Simulation summary

HSE06 on r²SCAN geometries predicts that an O atom (bonded to 1 In and 2 Ga; 3.06 Å from the defect) at an O vacancy (charge +2; the missing O was bonded to 3 In and 1 Zn; nearest metals In at 2.1 Å, Zn at 2.2 Å, In at 2.4 Å, In at 2.9 Å and Ga at 3.0 Å) in InGaZnO₄ in the amorphous phase (remark: such values missed their lab check; a learned potential made the glass) has an electric quadrupole coupling constant C_Q of the O-17 nucleus of 5.79 MHz.

DFT-r2SCAN gives an O atom (bonded to 2 In and 1 Zn at 1.93 to 2.13 Å) in In-Zn-O in the amorphous phase (In:Zn at. ratio 1:1) (defect-free quenched configuration #1) (remark: such values missed their lab check; a learned potential made the glass) an electric quadrupole coupling constant C_Q of the O-17 nucleus of 3.99 MHz and an electric field gradient asymmetry parameter of 0.69.

HSE06 on r²SCAN geometries gives an O atom (bonded to 3 Ga and 1 Zn at 1.88 to 2.21 Å) in amorphous phase of In-Ga-Zn-O with 1:3:2 cation stoichiometry (defect-free quenched configuration #7) (remark: such values missed their lab check; a learned potential made the glass) an electric quadrupole coupling constant C_Q of the O-17 nucleus of -2.52 MHz.

LAK on r²SCAN geometries gives an O atom (bonded to 2 In and 2 Ga at 1.91 to 2.31 Å) in In-Ga-O in the amorphous phase (In:Ga at. ratio 1:1) (defect-free quenched configuration #2) (remark: such values missed their lab check; a learned potential made the glass; the sign means little, as η is near 1) an electric quadrupole coupling constant C_Q of the O-17 nucleus of -2.44 MHz.

LAK on r²SCAN geometries gives an O atom (bonded to 2 Ga and 1 Zn; 3.66 Å from the defect) at an O vacancy holding one H (charge -1; as H on metal; the missing O was bonded to 3 Ga; nearest metals Ga at 1.6 Å, Ga at 1.8 Å, Ga at 2.1 Å, Ga at 3.4 Å and Ga at 3.4 Å) in Ga-Zn-O in the amorphous phase (Ga:Zn at. ratio 5:1) (remark: such values missed their lab check; a learned potential made the glass; metals trap two of the electrons, and in HSE06 such forms are almost never as stable as charge +1) an electric quadrupole coupling constant C_Q of the O-17 nucleus of 4.80 MHz.

DFT-r2SCAN predicts that an O atom (bonded to 2 In and 2 Ga; 2.85 Å from the defect) at interstitial H (charge -1; as H on metal; nearest metals In at 1.8 Å, In at 2.1 Å, Ga at 2.9 Å, In at 3.0 Å and Ga at 3.4 Å) in amorphous phase of In-Ga-Zn-O with 2:3:1 cation stoichiometry (remark: such values missed their lab check; a learned potential made the glass; usually not the lowest form at this charge) has an electric quadrupole coupling constant C_Q of the O-17 nucleus of 3.52 MHz and an electric field gradient asymmetry parameter of 0.46.

HSE06 on r²SCAN geometries gives an O atom (bonded to 3 Zn at 1.90 to 1.95 Å) in amorphous phase of In-Ga-Zn-O with 2:1:2 cation stoichiometry (defect-free quenched configuration #3) (remark: such values missed their lab check; a learned potential made the glass; the sign means little, as η is near 1) an electric quadrupole coupling constant C_Q of the O-17 nucleus of 3.80 MHz.

DFT-r2SCAN predicts that an O atom (bonded to 3 In and 1 Zn; 3.38 Å from the defect) at an O vacancy holding two H (charge +2; as one H on metal and a hydroxyl; the missing O was bonded to 3 In; nearest metals In at 2.1 Å, In at 2.1 Å, In at 2.3 Å, In at 3.4 Å and In at 3.6 Å) in In-Zn-O in the amorphous phase (In:Zn at. ratio 5:1) (remark: such values missed their lab check; a learned potential made the glass; includes a lasting rearrangement of the glass) has an electric quadrupole coupling constant C_Q of the O-17 nucleus of 2.69 MHz and an electric field gradient asymmetry parameter of 0.63.

LAK on r²SCAN geometries gives an O atom (bonded to 3 In and 1 Zn; 3.13 Å from the defect) at an O vacancy holding two H (charge 0; as two H on metals; the missing O was bonded to 2 In and 2 Zn; nearest metals Zn at 1.9 Å, In at 2.1 Å, In at 2.2 Å, Zn at 3.0 Å and Zn at 3.3 Å) in amorphous In-Zn oxide (In:Zn = 1:2) (remark: such values missed their lab check; a learned potential made the glass) an electric quadrupole coupling constant C_Q of the O-17 nucleus of 2.03 MHz.

DFT-r2SCAN gives an O atom (of a hydroxyl; neighbours In at 2.26 Å (which has 5 O), In at 2.27 Å (6 O), In at 2.31 Å (4 O); H at 0.997 Å; 1.0 Å from the defect) at an O vacancy holding two H (charge +2; as one H on metal and a hydroxyl; the missing O was bonded to 3 In; nearest metals In at 2.0 Å, In at 2.2 Å, In at 2.2 Å, Ga at 3.0 Å and Zn at 3.1 Å) in amorphous phase of In-Ga-Zn-O with 4:2:3 cation stoichiometry (remark: such values missed their lab check; a learned potential made the glass) an electric quadrupole coupling constant C_Q of the O-17 nucleus of -4.12 MHz and an electric field gradient asymmetry parameter of 0.49.

LAK on r²SCAN geometries gives an O atom (of a hydroxyl; neighbours Ga at 1.86 Å (which has 4 O), Ga at 1.96 Å (5 O); H at 0.989 Å; 0.99 Å from the defect) at interstitial H (charge -1; as a hydroxyl; nearest metals Ga at 2.4 Å, Ga at 2.4 Å, Ga at 2.4 Å, Ga at 2.5 Å and Ga at 2.8 Å) in amorphous In-Ga-Zn oxide (In:Ga:Zn = 1:4:1) (remark: such values missed their lab check; a learned potential made the glass; it may ionize in a larger cell; metals trap two of the electrons, and in HSE06 such forms are almost never as stable as charge +1) an electric quadrupole coupling constant C_Q of the O-17 nucleus of 5.37 MHz and an electric field gradient asymmetry parameter of 0.85.

HSE06 on r²SCAN geometries gives an O atom (bonded to 2 In and 2 Ga at 2.07 to 2.14 Å) in amorphous In-Ga oxide (In:Ga = 1:2) (defect-free, quenched sample 1) (remark: such values missed their lab check; a learned potential made the glass; the sign means little, as η is near 1) an electric quadrupole coupling constant C_Q of the O-17 nucleus of -1.89 MHz.